Calculated properties

formula; case; functional; remark; result
α-cristobalite SiO2 (101) with silanol number αOH = 4.9 nm⁻² (single silanols); "C atom (in C4H10GaO3; bonded to 3 H and C) of the adsorbed product of the step O-GaEt2* + O3 → O-GaEt(CH2CH2-OOOH)* (earlier: GaEt3 binds at O-H and loses Et as C2H6), coverage = 0.61/nm2"; HSE06 ΔSCF on r2SCAN+rVV10 geometries; "its lab check passed, but had no case like this; the product may have lower forms"; EB(C 1s) (adsorbate-free surface E_vac = 0, calibrated to one experimental line) 290.21 eV
Ru(0001), with a quarter layer of O in hcp hollows (2×2); "C atom (bonded to 2 H, N and C; C-N 1.46 Å, C-C 1.53 Å; one of 3 alike) of intact adsorbed Hf(NEtMe)4, coverage 0.57 per nm²"; r2SCAN ΔSCF on r2SCAN+rVV10 geometries; "its lab check passed, but had no case like this; the hole is probably overscreened in this small cell; a charge-transfer final state, so the main line may lie higher"; C 1s core-level binding energy relative to EF (calibrated against one experimental peak) 286.10 eV
hydroxylated monoclinic HfO2 (-111) facet with 2.3 terminal OH and 2.3 μ-OH groups per nm²; "C atom (in C4H12GaN2; bonded to 3 H and N; one of 4 alike) of the adsorbed product of the step O-H* + Ga(NMe2)3 → O-Ga(NMe2)2* + HNMe2, coverage = 0.76/nm2"; PBEsol ΔSCF on r2SCAN+rVV10 geometries; "its lab check passed, but had no case like this; the product may have lower forms"; EB(C 1s) (adsorbate-free surface E_vac = 0, calibrated to one experimental line) 290.44 eV
bare monoclinic ZrO2(-111); "C atom (bonded to 3 H and Al; one of 2 alike) of intact adsorbed AlMe2(OiPr), coverage 0.75 per nm²"; PBEsol ΔSCF on r2SCAN+rVV10 geometries; its lab check passed, but had no case like this; EB(C 1s) (adsorbate-free surface E_vac = 0, calibrated to one experimental line) 288.64 eV
bare 2×2 adatom–rest-atom reconstructed (111) face of Si; "C atom (in CO; bonded to O, and to 2 Si of the surface) of reacted CO (inserted into a surface Si-Si bond), coverage = 0.65/nm2"; HSE06 ΔSCF on r2SCAN+rVV10 geometries; "the real surface's full reconstruction is left out; other products may be lower; less sure, as electrons probably drifted into a level that the hole pulls down"; EB(C 1s) (adsorbate-free surface E_vac = 0, calibrated to one experimental line) 290.61 eV